DFT results

[r2SCAN] La3AlPo6(110) surface in Cmc2_1: ionization potential (IP) = 4.33 eV
[r2SCAN+rVV10] Y2Bi12O14(TeO3)4TeSe2(100) surface in Fmm2: ionization potential (IP) = 4.01 eV
[r2SCAN] Ga5Si2As5(001) surface in P-42_1c: ionization potential (IP) = 4.97 eV
[r2SCAN] Er2SiO4Se(100) surface in Pbcm (remark: 4f levels left out): ionization potential (IP) = 5.78 eV
[r2SCAN+rVV10] Be2ClF7 in Ama2, (010) surface: ionization potential (IP) = 9.11 eV
[r2SCAN+rVV10] BaAg2(O2)Br2 in I4/mmm, (001) surface: ionization potential (IP) = 5.31 eV
[r2SCAN] GaCr5Se8(20-1) surface in C2/m: ionization potential (IP) = 5.04 eV
[r2SCAN] KNbS2 in P63/mmc, (0001) surface: ionization potential (IP) = 2.08 eV
[r2SCAN] LiAl2NbN4(110) surface in Pmn2_1: ionization potential (IP) = 5.57 eV
[r2SCAN] Na2YScSe4(01-18) surface in R-3m: ionization potential (IP) = 5.29 eV
[r2SCAN] ZnBe2Se2S(100) surface in Imm2: ionization potential (IP) = 6.32 eV
[r2SCAN+rVV10] GaAlGeSiAs2 in P63mc, (11-20) surface: ionization potential (IP) = 5.24 eV
[r2SCAN+rVV10] Ga2SbAs in Pmn21, (110) surface: ionization potential (IP) = 4.90 eV
[r2SCAN] Cu2AuVSe4 in P-42c, (100) surface: ionization potential (IP) = 4.63 eV
[r2SCAN+rVV10] TmLuO3 in R-3, (01-12) surface (remark: 4f levels left out): ionization potential (IP) = 4.91 eV
[r2SCAN+rVV10] ZnInSbTe(010) surface in Cc: ionization potential (IP) = 4.97 eV